Calculations on the etch step *Ga + *AsH2 + HF(g) → *Ga-F + AsH3(g) (HF turning AsH2 into AsH3; once the site has reacted with 1 HF) on GaAs(110), with one OH on each top Ga and one H on each top As (1.35 nm² cell) with r²SCAN+rVV10 (remark: not checked against measurements; a surface atom is also pulled from its site; the surface is metastable, as it has a lower form) yield a reaction energy at infinite separation of both reactants and products of -0.30 eV and a reaction energy with products still adsorbed, relative to the separated reactants of 0.03 eV.

Calculations on the reaction CH3N* → CH3* + N* on Si-terminated Mo3Si(110) with r²SCAN+rVV10//rev-vdW-DF2 (remark: not checked against measurements) yield an energy of reaction with all species adsorbed separately of 0.27 eV.